Relaxed structures from a DFT study of Co on Hf's site in free-standing monolayer 1T-HfSe2

They can include metastable forms and reference structures, such as a clean host or a free molecule. Learned potentials proposed many of the starting structures, and made any amorphous part.

A slab (CoHf35Se72, charge -1, net moment 2 μB), relaxed in r2SCAN+rVV10:
108
Lattice="22.5286 0 0 -11.2643 19.5103 0 0 0 19" pbc="T T F"
Se 1.889 1.091 7.796
Se 5.673 1.084 7.847
Se 3.777 4.369 7.845
Se 9.404 1.071 7.914
Se -0.04 4.333 7.892
Se 11.288 4.335 7.909
Se 15.043 4.321 7.942
Se 7.537 4.35 7.871
Se -1.879 7.582 7.949
Se 1.865 7.593 7.926
Se 5.63 7.608 7.91
Se 9.399 7.608 7.907
Se 13.159 7.597 7.924
Se 16.915 7.585 7.947
Se 7.508 10.868 7.948
Se 11.265 10.867 7.941
Se 15.026 10.857 7.947
Se -7.531 17.308 7.894
Se -3.756 17.329 7.93
Se 16.955 1.038 8.015
Se 13.165 1.067 7.951
Se 18.788 4.302 7.954
Se -3.751 10.842 7.958
Se -0.007 10.84 7.96
Se 3.747 10.854 7.954
Se -5.638 14.093 7.95
Se -1.88 14.086 7.962
Se 1.877 14.091 7.98
Se 5.627 14.115 8
Se 13.12 14.121 7.955
Se 9.378 14.164 8.013
Se 0.008 17.329 7.958
Se 3.772 17.326 8.002
Se 20.736 0.968 8.071
Se 7.512 17.343 8.067
Se 11.206 17.474 8.073
Hf 3.685 0.042 9.325
Hf 1.878 3.172 9.324
Hf 5.627 3.248 9.391
Hf 9.389 3.249 9.444
Hf 7.508 6.506 9.441
Hf 7.484 0.001 9.464
Hf 11.264 0 9.494
Hf 15.044 0 9.532
Co 22.524 -0.002 9.509
Hf -1.826 3.161 9.505
Hf 13.155 3.247 9.485
Hf 16.926 3.229 9.508
Hf -3.732 6.467 9.503
Hf 0.009 6.463 9.493
Hf 3.744 6.48 9.46
Hf 11.271 6.507 9.46
Hf 15.034 6.499 9.483
Hf -1.88 9.739 9.517
Hf 1.874 9.74 9.503
Hf -5.631 9.755 9.504
Hf 5.632 9.755 9.489
Hf 9.39 9.769 9.482
Hf 13.145 9.772 9.484
Hf -7.53 13.044 9.506
Hf -3.77 13.014 9.518
Hf -0.006 13.003 9.526
Hf 3.756 13.003 9.539
Hf 7.522 13.028 9.528
Hf 11.256 13.046 9.508
Hf -5.664 16.287 9.495
Hf -1.892 16.263 9.507
Hf 1.874 16.261 9.541
Hf 13.089 16.346 9.506
Hf 5.634 16.26 9.601
Hf 9.381 16.337 9.68
Hf 7.572 19.471 9.678
Se 0.058 2.036 10.939
Se 3.756 2.169 10.934
Se -9.473 18.542 10.938
Se 7.495 2.187 10.989
Se 11.255 2.181 11.029
Se 1.893 5.349 10.983
Se 5.641 5.399 10.986
Se 9.386 5.42 11.003
Se 13.139 5.424 11.03
Se 3.76 8.646 11.035
Se 7.516 8.656 11.026
Se 11.266 8.667 11.029
Se 15.013 8.668 11.045
Se -1.897 18.444 11.04
Se -5.688 18.475 10.986
Se 15.016 2.18 11.067
Se 18.792 2.201 11.112
Se -1.853 5.391 11.051
Se 16.898 5.418 11.055
Se 0.005 8.646 11.054
Se -3.759 8.656 11.059
Se -5.648 11.927 11.06
Se -1.889 11.916 11.071
Se 1.867 11.903 11.075
Se 5.632 11.901 11.071
Se 9.395 11.914 11.065
Se 13.141 11.925 11.055
Se -7.523 15.21 11.054
Se -3.774 15.19 11.057
Se -0.021 15.174 11.078
Se 3.726 15.157 11.114
Se 11.302 15.174 11.112
Se 1.859 18.436 11.075
Se 7.485 15.138 11.151
Se 5.588 18.423 11.152
Se 9.38 18.424 11.204

A slab (CoHf35Se72, charge -1, net moment 4 μB), relaxed in r2SCAN+rVV10:
108
Lattice="22.5286 0 0 -11.2643 19.5103 0 0 0 19" pbc="T T F"
Se 5.625 1.071 7.944
Se 9.384 1.073 7.943
Se 13.142 1.073 7.94
Se 16.904 1.072 7.938
Se 20.67 1.074 7.95
Se 0 4.338 7.946
Se 3.742 4.336 7.942
Se 7.506 4.333 7.927
Se 11.264 4.332 7.927
Se 15.022 4.333 7.923
Se 18.788 4.336 7.938
Se 5.622 7.59 7.942
Se 9.384 7.588 7.927
Se 13.144 7.589 7.925
Se 16.907 7.592 7.939
Se 7.501 10.845 7.94
Se 11.264 10.843 7.924
Se 15.027 10.847 7.94
Se 9.381 14.102 7.938
Se 13.149 14.103 7.941
Se -7.508 17.342 7.949
Se 7.509 17.342 7.943
Se 1.858 1.07 7.954
Se -1.865 7.588 7.956
Se 1.867 7.586 7.958
Se -3.746 10.845 7.955
Se 0 10.839 7.964
Se 3.747 10.843 7.954
Se -5.627 14.101 7.959
Se -1.878 14.091 7.966
Se 1.877 14.09 7.963
Se 5.627 14.101 7.955
Se -3.761 17.333 7.96
Se -0.001 17.333 7.955
Se 3.761 17.333 7.954
Se 11.266 17.365 7.952
Co -0.002 0.002 9.509
Hf 3.642 0 9.513
Hf 7.466 0.001 9.504
Hf 11.264 0 9.5
Hf 15.062 0 9.498
Hf 18.886 0.001 9.504
Hf -1.821 3.155 9.505
Hf 1.821 3.154 9.506
Hf 5.598 3.232 9.472
Hf 9.376 3.243 9.48
Hf 13.153 3.243 9.477
Hf 16.929 3.233 9.466
Hf -3.733 6.466 9.498
Hf 0 6.465 9.534
Hf 3.733 6.465 9.503
Hf 7.496 6.498 9.479
Hf 11.265 6.504 9.477
Hf 15.032 6.499 9.476
Hf -1.88 9.742 9.52
Hf 1.88 9.741 9.521
Hf -5.632 9.755 9.498
Hf 5.632 9.755 9.499
Hf 9.385 9.769 9.477
Hf 13.144 9.77 9.477
Hf -7.532 13.045 9.502
Hf -3.768 13.012 9.522
Hf 0 13.007 9.521
Hf 3.768 13.012 9.518
Hf 7.532 13.044 9.499
Hf 11.265 13.046 9.468
Hf -5.666 16.278 9.537
Hf -1.889 16.268 9.522
Hf 1.888 16.267 9.518
Hf 5.665 16.278 9.53
Hf -9.443 16.356 9.509
Hf 9.444 16.356 9.504
Se 7.506 2.179 11.047
Se 11.265 2.177 11.044
Se 15.024 2.177 11.042
Se 5.639 5.412 11.046
Se 9.388 5.42 11.035
Se 13.142 5.42 11.033
Se 16.89 5.411 11.041
Se 7.518 8.668 11.043
Se 11.265 8.671 11.033
Se 15.011 8.666 11.042
Se 9.397 11.922 11.043
Se 13.13 11.921 11.044
Se -0.002 2.15 11.063
Se 3.758 2.171 11.065
Se 18.768 2.17 11.061
Se -1.886 5.412 11.064
Se 1.884 5.411 11.065
Se -3.763 8.666 11.057
Se 0 8.67 11.075
Se 3.763 8.667 11.059
Se -5.641 11.918 11.059
Se -1.879 11.922 11.073
Se 1.881 11.922 11.072
Se 5.641 11.919 11.057
Se -7.52 15.171 11.067
Se -3.756 15.175 11.077
Se 0.002 15.178 11.072
Se 3.757 15.176 11.072
Se 7.52 15.173 11.062
Se 11.262 15.169 11.063
Se -9.403 18.434 11.067
Se -5.635 18.436 11.069
Se -1.877 18.436 11.061
Se 1.879 18.436 11.057
Se 5.636 18.437 11.062
Se 9.403 18.437 11.06

A slab (CoHf35Se72, charge -1), relaxed in HSE06:
108
Lattice="22.623 0 0 -11.3115 19.5921 0 0 0 19" pbc="T T F"
Se 5.624 1.072 7.937
Se 9.417 1.074 7.941
Se 13.206 1.074 7.941
Se 17 1.071 7.936
Se 3.739 4.334 7.938
Se 7.534 4.35 7.923
Se 11.312 4.348 7.922
Se 15.09 4.35 7.922
Se 18.885 4.334 7.936
Se 0.001 4.352 7.95
Se 5.639 7.618 7.941
Se 9.422 7.622 7.921
Se 13.202 7.622 7.921
Se 16.985 7.619 7.94
Se 7.534 10.9 7.939
Se 11.312 10.894 7.921
Se 15.091 10.901 7.94
Se 9.428 14.188 7.935
Se 13.196 14.188 7.936
Se -7.542 17.417 7.948
Se 7.544 17.417 7.948
Se 1.732 1 8.019
Se 20.891 1 8.019
Se -1.872 7.614 7.963
Se 1.873 7.614 7.963
Se -3.761 10.89 7.96
Se 0.001 10.885 7.97
Se 3.763 10.89 7.96
Se -5.654 14.164 7.963
Se -1.885 14.151 7.97
Se 1.886 14.151 7.97
Se 5.655 14.164 7.962
Se -3.781 17.408 7.963
Se 0.001 17.406 7.961
Se 3.782 17.408 7.963
Se 11.311 17.594 8.019
Co 0 0 9.503
Hf 3.67 0 9.503
Hf 7.503 0.001 9.502
Hf 11.312 0.001 9.501
Hf 15.121 0.001 9.501
Hf 18.952 0.001 9.503
Hf -1.834 3.176 9.504
Hf 1.834 3.179 9.505
Hf 5.623 3.247 9.468
Hf 16.999 3.249 9.466
Hf 9.416 3.26 9.476
Hf 13.207 3.259 9.476
Hf -3.75 6.497 9.5
Hf 0.001 6.494 9.537
Hf 3.752 6.498 9.501
Hf 7.531 6.525 9.476
Hf 11.312 6.532 9.47
Hf 15.093 6.526 9.475
Hf -5.655 9.796 9.499
Hf -1.886 9.784 9.525
Hf 1.886 9.784 9.525
Hf 5.657 9.797 9.5
Hf 9.427 9.808 9.474
Hf 13.198 9.81 9.474
Hf -7.559 13.095 9.5
Hf -3.781 13.068 9.525
Hf 0.001 13.062 9.529
Hf 3.782 13.067 9.524
Hf 7.562 13.095 9.499
Hf 11.311 13.1 9.465
Hf -5.688 16.346 9.535
Hf -1.896 16.333 9.525
Hf 1.895 16.334 9.525
Hf 5.687 16.345 9.535
Hf -9.477 16.414 9.503
Hf 9.475 16.417 9.505
Se 0.001 2 10.989
Se 7.531 2.185 11.04
Se 11.312 2.187 11.041
Se 15.093 2.186 11.039
Se 5.658 5.43 11.039
Se 9.427 5.443 11.03
Se 13.197 5.443 11.03
Se 16.966 5.43 11.038
Se 7.55 8.704 11.039
Se 11.312 8.709 11.029
Se 15.074 8.703 11.039
Se 9.439 11.979 11.037
Se 13.185 11.978 11.037
Se -9.58 18.593 10.987
Se 9.579 18.593 10.988
Se 3.77 2.176 11.058
Se 18.854 2.177 11.057
Se -1.884 5.408 11.067
Se 1.885 5.408 11.068
Se -3.778 8.693 11.059
Se 0.001 8.701 11.079
Se 3.779 8.694 11.06
Se -5.672 11.974 11.06
Se -1.89 11.971 11.078
Se 1.891 11.971 11.078
Se 5.674 11.974 11.059
Se -3.777 15.243 11.079
Se 0.001 15.244 11.078
Se 3.778 15.243 11.079
Se 11.312 15.239 11.056
Se -7.57 15.257 11.067
Se 7.571 15.257 11.066
Se -5.687 18.521 11.067
Se -1.894 18.518 11.061
Se 1.895 18.518 11.06
Se 5.687 18.521 11.067

A slab (CoHf35Se72, charge -1, net moment 4 μB), relaxed in HSE06:
108
Lattice="22.623 0 0 -11.3115 19.5921 0 0 0 19" pbc="T T F"
Se 1.883 1.087 7.939
Se 5.653 1.078 7.938
Se 9.425 1.08 7.939
Se 13.195 1.08 7.939
Se 16.966 1.08 7.937
Se 20.731 1.093 7.934
Se -0.002 4.36 7.94
Se 3.759 4.358 7.938
Se 7.537 4.353 7.925
Se 11.309 4.351 7.926
Se 15.08 4.354 7.926
Se 18.858 4.36 7.939
Se 5.646 7.624 7.941
Se 9.421 7.62 7.926
Se 13.197 7.621 7.927
Se 16.974 7.624 7.941
Se 7.531 10.889 7.94
Se 11.31 10.885 7.925
Se 15.089 10.888 7.94
Se 9.417 14.156 7.937
Se 13.204 14.155 7.937
Se -7.536 17.412 7.938
Se 7.536 17.414 7.938
Se 11.312 17.414 7.936
Se -1.877 7.621 7.956
Se 1.873 7.62 7.955
Se -3.764 10.888 7.954
Se -0.001 10.885 7.963
Se 3.762 10.889 7.953
Se -1.885 14.149 7.961
Se 1.884 14.149 7.961
Se -5.65 14.157 7.953
Se 5.649 14.159 7.953
Se -3.774 17.405 7.952
Se 0 17.407 7.951
Se 3.774 17.407 7.953
Co 0 0.001 9.499
Hf 3.66 -0.002 9.5
Hf 7.499 0 9.498
Hf 11.312 0 9.498
Hf 15.124 0 9.499
Hf 18.963 0.001 9.5
Hf -1.831 3.17 9.501
Hf 1.829 3.168 9.499
Hf 5.622 3.245 9.47
Hf 16.999 3.247 9.47
Hf 9.415 3.257 9.48
Hf 13.206 3.257 9.48
Hf -3.75 6.494 9.502
Hf 0 6.492 9.532
Hf 3.749 6.494 9.501
Hf 7.527 6.525 9.48
Hf 11.311 6.531 9.478
Hf 15.094 6.526 9.481
Hf -5.656 9.796 9.501
Hf -1.887 9.782 9.52
Hf 1.888 9.782 9.52
Hf 5.656 9.796 9.499
Hf 9.424 9.81 9.479
Hf 13.198 9.81 9.48
Hf -7.561 13.098 9.499
Hf -3.782 13.066 9.519
Hf 0.001 13.061 9.521
Hf 3.784 13.066 9.518
Hf 7.563 13.098 9.499
Hf 11.311 13.1 9.469
Hf -5.688 16.345 9.529
Hf -1.895 16.335 9.517
Hf 1.897 16.335 9.517
Hf 5.69 16.346 9.529
Hf -9.481 16.422 9.499
Hf 9.482 16.424 9.499
Se 7.538 2.185 11.045
Se 11.312 2.185 11.045
Se 15.086 2.186 11.045
Se 5.663 5.433 11.046
Se 9.428 5.442 11.037
Se 13.196 5.443 11.037
Se 16.961 5.435 11.047
Se 7.55 8.703 11.046
Se 11.312 8.707 11.036
Se 15.075 8.704 11.047
Se 9.438 11.971 11.045
Se 13.189 11.971 11.045
Se 0 2.178 11.062
Se 3.776 2.179 11.061
Se 18.847 2.181 11.061
Se -1.892 5.437 11.063
Se 1.895 5.436 11.063
Se -3.777 8.704 11.061
Se 0.003 8.707 11.075
Se 3.78 8.703 11.06
Se -5.661 11.969 11.06
Se -1.885 11.972 11.073
Se 1.891 11.972 11.072
Se 5.665 11.968 11.058
Se -7.546 15.233 11.061
Se -3.768 15.239 11.073
Se 0.003 15.241 11.071
Se 3.774 15.239 11.072
Se 7.553 15.234 11.06
Se 11.314 15.232 11.06
Se -9.42 18.499 11.065
Se -5.653 18.512 11.061
Se -1.884 18.512 11.058
Se 1.886 18.512 11.058
Se 5.658 18.514 11.061
Se 9.429 18.505 11.06

A slab (CoHf35Se72, charge -1, net moment 2 μB), relaxed in HSE06:
108
Lattice="22.623 0 0 -11.3115 19.5921 0 0 0 19" pbc="T T F"
Se 1.909 1.096 7.797
Se 5.708 1.093 7.856
Se 9.444 1.081 7.936
Se -0.037 4.353 7.887
Se 3.802 4.392 7.853
Se 7.575 4.37 7.897
Se 11.334 4.357 7.94
Se -1.887 7.615 7.944
Se 1.879 7.625 7.927
Se 5.662 7.638 7.928
Se 9.443 7.635 7.939
Se -7.557 17.377 7.896
Se -3.767 17.405 7.941
Se 17.017 1.046 8.015
Se 13.214 1.077 7.967
Se 15.1 4.342 7.959
Se 18.862 4.322 7.955
Se 13.21 7.626 7.952
Se 16.978 7.616 7.955
Se -3.77 10.887 7.959
Se -0.004 10.886 7.959
Se 3.768 10.896 7.96
Se 7.544 10.905 7.964
Se 11.313 10.904 7.962
Se 15.084 10.898 7.96
Se -5.661 14.149 7.956
Se -1.888 14.146 7.965
Se 1.886 14.151 7.983
Se 5.652 14.169 8.001
Se 9.419 14.215 8.018
Se 13.175 14.171 7.962
Se 0.007 17.406 7.968
Se 3.785 17.401 8.002
Se 20.807 0.982 8.054
Se 7.543 17.412 8.061
Se 11.26 17.53 8.063
Hf 3.719 0.044 9.326
Hf 1.892 3.185 9.322
Hf 5.657 3.269 9.41
Co -0.001 -0.001 9.507
Hf 7.52 0.001 9.484
Hf 11.314 0 9.512
Hf 15.108 -0.001 9.539
Hf -1.828 3.17 9.5
Hf 17 3.241 9.516
Hf 9.432 3.263 9.475
Hf 13.213 3.261 9.509
Hf -3.745 6.49 9.503
Hf 0.009 6.487 9.488
Hf 3.757 6.508 9.47
Hf 7.542 6.537 9.471
Hf 11.32 6.534 9.498
Hf 15.1 6.526 9.504
Hf -5.654 9.795 9.512
Hf -1.888 9.778 9.515
Hf 1.882 9.781 9.507
Hf 5.656 9.795 9.505
Hf 9.432 9.81 9.508
Hf 13.201 9.811 9.508
Hf -7.563 13.096 9.516
Hf -3.783 13.065 9.523
Hf -0.004 13.055 9.526
Hf 3.773 13.055 9.542
Hf 7.555 13.082 9.536
Hf 11.305 13.102 9.522
Hf -1.899 16.326 9.519
Hf 1.881 16.329 9.546
Hf -9.474 16.413 9.51
Hf -5.685 16.35 9.495
Hf 5.654 16.326 9.596
Hf 9.418 16.402 9.677
Hf 7.604 19.552 9.669
Se 0.063 2.066 10.947
Se 3.771 2.177 10.939
Se -9.496 18.612 10.943
Se 7.525 2.193 11.012
Se -1.86 5.417 11.049
Se 1.897 5.374 10.987
Se 5.659 5.421 11.008
Se 9.424 5.441 11.037
Se 3.772 8.684 11.046
Se -5.713 18.547 10.996
Se 11.305 2.186 11.056
Se 15.085 2.185 11.081
Se 18.875 2.208 11.113
Se 13.201 5.445 11.06
Se 16.977 5.439 11.066
Se -3.77 8.693 11.062
Se 0.003 8.683 11.053
Se 7.544 8.695 11.052
Se 11.315 8.707 11.061
Se 15.083 8.705 11.065
Se -5.668 11.977 11.068
Se -1.895 11.964 11.073
Se 1.875 11.954 11.079
Se 5.654 11.954 11.082
Se 9.433 11.968 11.083
Se 13.199 11.978 11.073
Se -0.018 15.234 11.085
Se 3.744 15.22 11.117
Se 11.349 15.238 11.118
Se -7.55 15.272 11.061
Se -3.789 15.25 11.065
Se -1.905 18.515 11.057
Se 1.87 18.509 11.087
Se 5.612 18.498 11.15
Se 7.514 15.201 11.151
Se 9.404 18.491 11.203

A slab (CoHf35Se72, charge -2, net moment 3 μB), relaxed in r2SCAN+rVV10:
108
Lattice="22.5286 0 0 -11.2643 19.5103 0 0 0 19" pbc="T T F"
Se 1.861 1.075 7.942
Se 5.628 1.073 7.936
Se 9.386 1.072 7.94
Se 13.143 1.073 7.941
Se 16.902 1.072 7.939
Se 20.668 1.074 7.945
Se 0 4.34 7.944
Se 3.743 4.338 7.937
Se 7.508 4.335 7.923
Se 11.265 4.332 7.925
Se 15.022 4.335 7.924
Se 18.787 4.338 7.939
Se 5.622 7.592 7.941
Se 9.384 7.589 7.924
Se 13.145 7.589 7.925
Se 16.908 7.593 7.942
Se 7.5 10.846 7.94
Se 11.265 10.842 7.923
Se 15.029 10.846 7.942
Se 9.379 14.1 7.936
Se 13.15 14.101 7.937
Se -7.505 17.341 7.943
Se 7.506 17.341 7.943
Se 11.264 17.364 7.944
Se -1.865 7.589 7.96
Se 1.866 7.589 7.96
Se -3.745 10.844 7.959
Se 0.001 10.84 7.97
Se 3.746 10.845 7.958
Se -5.625 14.1 7.959
Se -1.876 14.09 7.969
Se 1.876 14.091 7.969
Se 5.625 14.101 7.958
Se -3.759 17.331 7.958
Se 0 17.332 7.958
Se 3.76 17.332 7.959
Co 0.001 0.003 9.502
Hf 3.639 -0.001 9.498
Hf 7.466 0 9.498
Hf 11.265 0 9.499
Hf 15.064 0.001 9.5
Hf 18.888 0 9.502
Hf -1.82 3.152 9.5
Hf 1.82 3.152 9.499
Hf 5.597 3.23 9.463
Hf 9.375 3.243 9.476
Hf 13.153 3.243 9.477
Hf 16.93 3.234 9.465
Hf -3.731 6.465 9.501
Hf 0.002 6.464 9.536
Hf 3.734 6.464 9.5
Hf 7.496 6.497 9.477
Hf 11.265 6.504 9.473
Hf 15.033 6.5 9.477
Hf -1.879 9.741 9.524
Hf 1.88 9.741 9.524
Hf -5.632 9.756 9.5
Hf 5.632 9.755 9.5
Hf 9.384 9.769 9.476
Hf 13.144 9.771 9.477
Hf -7.532 13.046 9.5
Hf -3.768 13.012 9.524
Hf 0 13.007 9.527
Hf 3.769 13.013 9.523
Hf 7.532 13.045 9.499
Hf 11.263 13.047 9.463
Hf -5.667 16.279 9.535
Hf -1.889 16.268 9.522
Hf 1.888 16.268 9.523
Hf 5.666 16.279 9.535
Hf 9.443 16.358 9.498
Hf 13.082 16.357 9.498
Se 7.505 2.179 11.04
Se 11.265 2.179 11.041
Se 15.024 2.179 11.041
Se 5.64 5.41 11.04
Se 9.388 5.42 11.03
Se 13.141 5.421 11.031
Se 16.889 5.41 11.041
Se 7.519 8.666 11.041
Se 11.264 8.671 11.03
Se 15.01 8.666 11.042
Se 9.399 11.922 11.04
Se 13.13 11.922 11.041
Se 0.001 2.15 11.056
Se 3.759 2.17 11.055
Se 18.771 2.17 11.056
Se -1.885 5.409 11.062
Se 1.886 5.409 11.062
Se -3.764 8.665 11.059
Se 0.001 8.669 11.077
Se 3.765 8.665 11.059
Se -5.643 11.919 11.059
Se -1.88 11.921 11.075
Se 1.881 11.922 11.075
Se 5.643 11.919 11.058
Se -7.522 15.174 11.061
Se -3.757 15.177 11.076
Se 0 15.179 11.075
Se 3.757 15.176 11.076
Se 7.523 15.173 11.061
Se 11.265 15.171 11.055
Se -9.404 18.437 11.054
Se -5.637 18.439 11.06
Se -1.879 18.439 11.058
Se 1.878 18.438 11.059
Se 5.637 18.438 11.063
Se 9.404 18.435 11.056

A slab (CoHf35Se72, charge -2, net moment 1 μB), relaxed in r2SCAN+rVV10:
108
Lattice="22.5286 0 0 -11.2643 19.5103 0 0 0 19" pbc="T T F"
Se 1.904 1.099 7.776
Se 5.662 1.079 7.862
Se 9.402 1.071 7.922
Se -0.032 4.326 7.894
Se 7.533 4.349 7.883
Se 11.286 4.336 7.919
Se 15.042 4.322 7.941
Se 3.766 4.364 7.863
Se -1.872 7.579 7.95
Se 1.863 7.59 7.936
Se 5.629 7.606 7.922
Se 9.398 7.605 7.919
Se 13.157 7.596 7.93
Se 16.916 7.584 7.946
Se 11.265 10.865 7.941
Se 15.026 10.858 7.947
Se -7.533 17.319 7.895
Se -3.76 17.328 7.936
Se 16.951 1.038 8.001
Se 20.749 0.963 8.033
Se 13.162 1.068 7.955
Se 18.799 4.3 7.951
Se -3.749 10.842 7.956
Se -0.004 10.84 7.966
Se 3.747 10.852 7.963
Se 7.505 10.865 7.955
Se -5.637 14.099 7.95
Se -1.879 14.087 7.966
Se 1.878 14.091 7.987
Se 5.625 14.115 8
Se 13.123 14.132 7.951
Se 9.375 14.16 8.001
Se 0.008 17.329 7.963
Se 3.772 17.325 8.001
Se 7.512 17.344 8.046
Se 11.207 17.489 8.035
Hf 3.629 0.032 9.354
Hf 1.844 3.127 9.352
Hf 5.608 3.237 9.395
Co 0.016 0.009 9.493
Hf 7.462 0.001 9.468
Hf 11.264 0 9.499
Hf 15.066 0 9.53
Hf -1.789 3.098 9.5
Hf 9.382 3.244 9.452
Hf 13.162 3.243 9.486
Hf 16.948 3.219 9.491
Hf -3.719 6.445 9.5
Hf 0.005 6.44 9.508
Hf 3.732 6.462 9.469
Hf 7.501 6.503 9.452
Hf 11.271 6.507 9.469
Hf 15.042 6.496 9.481
Hf -1.881 9.732 9.518
Hf 1.875 9.733 9.513
Hf -5.632 9.756 9.5
Hf 5.632 9.755 9.499
Hf 9.39 9.776 9.485
Hf 13.146 9.78 9.482
Hf -3.777 13.016 9.519
Hf -0.006 13.003 9.531
Hf 3.764 13.006 9.545
Hf 7.533 13.047 9.528
Hf -7.543 13.067 9.501
Hf 11.259 13.07 9.492
Hf -5.685 16.294 9.508
Hf -1.898 16.268 9.513
Hf 1.881 16.266 9.546
Hf 13.051 16.411 9.5
Hf 5.654 16.272 9.603
Hf 9.417 16.384 9.649
Hf 7.633 19.478 9.647
Se 0.06 2.024 10.967
Se 3.753 2.167 10.953
Se 7.493 2.186 10.997
Se 11.257 2.182 11.035
Se -1.857 5.38 11.049
Se 1.891 5.351 10.998
Se 5.639 5.396 10.997
Se 9.387 5.419 11.012
Se 13.144 5.424 11.033
Se 3.76 8.646 11.043
Se 7.518 8.658 11.035
Se 11.268 8.671 11.033
Se 15.015 8.668 11.044
Se -1.897 18.444 11.043
Se -9.48 18.548 10.969
Se -5.685 18.473 10.998
Se 15.025 2.182 11.063
Se 18.799 2.191 11.106
Se 16.901 5.411 11.05
Se 0.001 8.646 11.058
Se -3.76 8.653 11.054
Se -5.651 11.927 11.054
Se -1.892 11.914 11.07
Se 1.868 11.905 11.079
Se 5.636 11.904 11.075
Se 9.402 11.921 11.063
Se 13.136 11.931 11.051
Se 7.498 15.146 11.135
Se -7.533 15.211 11.05
Se -3.776 15.189 11.059
Se -0.02 15.175 11.08
Se 3.732 15.161 11.115
Se 11.297 15.184 11.106
Se 1.863 18.439 11.076
Se 5.602 18.431 11.136
Se 9.356 18.409 11.224

A slab (CoHf35Se72, charge +1, net moment 2 μB), relaxed in HSE06:
108
Lattice="22.623 0 0 -11.3115 19.5921 0 0 0 19" pbc="T T F"
Se 5.635 1.081 7.932
Se 9.418 1.078 7.94
Se 13.2 1.078 7.935
Se 16.986 1.078 7.919
Se 0.001 4.346 7.937
Se 3.753 4.334 7.932
Se 18.872 4.332 7.921
Se 7.536 4.352 7.931
Se 11.308 4.351 7.925
Se 15.083 4.351 7.919
Se -1.879 7.615 7.949
Se 5.643 7.617 7.943
Se 9.421 7.622 7.929
Se 13.196 7.623 7.924
Se 16.978 7.618 7.934
Se 7.534 10.895 7.943
Se 11.309 10.892 7.929
Se 15.085 10.897 7.94
Se 9.429 14.173 7.928
Se 13.191 14.176 7.931
Se -7.537 17.416 7.938
Se 7.532 17.412 7.929
Se 1.762 1.008 8.009
Se 20.861 1.004 8
Se 1.881 7.614 7.954
Se -3.765 10.888 7.956
Se -0.001 10.883 7.965
Se 3.764 10.885 7.959
Se -1.886 14.148 7.966
Se 1.882 14.146 7.965
Se -5.655 14.156 7.956
Se 5.652 14.151 7.953
Se -3.775 17.41 7.957
Se -0.003 17.407 7.957
Se 3.77 17.408 7.95
Se 11.309 17.571 8
Co -0.001 0 9.487
Hf 3.742 0.002 9.496
Hf 7.529 0 9.502
Hf 11.311 0 9.502
Hf 15.094 0.001 9.493
Hf 18.878 -0.002 9.484
Hf 1.874 3.235 9.494
Hf 20.754 3.228 9.488
Hf 5.648 3.259 9.487
Hf 9.424 3.265 9.486
Hf 13.2 3.265 9.48
Hf 16.977 3.259 9.471
Hf -3.763 6.515 9.49
Hf 0 6.512 9.507
Hf 3.764 6.518 9.502
Hf 7.54 6.53 9.489
Hf 11.312 6.533 9.481
Hf 15.085 6.53 9.477
Hf -5.656 9.797 9.5
Hf -1.886 9.789 9.519
Hf 1.883 9.789 9.521
Hf 5.656 9.796 9.506
Hf 9.428 9.803 9.488
Hf 13.197 9.804 9.484
Hf -7.55 13.079 9.501
Hf -3.775 13.063 9.523
Hf -0.002 13.06 9.529
Hf 3.771 13.062 9.522
Hf 7.548 13.075 9.501
Hf 11.312 13.08 9.485
Hf -5.669 16.334 9.516
Hf -1.89 16.327 9.523
Hf 1.886 16.327 9.52
Hf 5.663 16.331 9.507
Hf -9.445 16.366 9.488
Hf 9.436 16.359 9.482
Se 0.001 2.019 10.972
Se 7.538 2.182 11.049
Se 11.315 2.185 11.047
Se 15.09 2.182 11.038
Se 18.85 2.175 11.042
Se 5.657 5.436 11.049
Se 9.429 5.444 11.044
Se 13.2 5.444 11.038
Se 16.969 5.433 11.037
Se 11.314 8.71 11.043
Se 15.077 8.704 11.045
Se 9.434 11.983 11.048
Se 13.19 11.982 11.047
Se 11.31 15.252 11.045
Se -9.552 18.587 10.976
Se 9.55 18.586 10.966
Se 3.773 2.178 11.054
Se -1.88 5.41 11.056
Se 1.879 5.411 11.063
Se -3.775 8.691 11.058
Se 0 8.694 11.072
Se 3.775 8.694 11.066
Se 7.548 8.707 11.052
Se -5.67 11.975 11.063
Se -1.889 11.968 11.08
Se 1.89 11.97 11.081
Se 5.671 11.978 11.066
Se -3.777 15.243 11.077
Se 0.001 15.243 11.081
Se 3.779 15.245 11.073
Se -7.565 15.263 11.063
Se 7.564 15.264 11.06
Se -5.68 18.515 11.067
Se -1.892 18.516 11.065
Se 1.896 18.516 11.061
Se 5.682 18.514 11.057
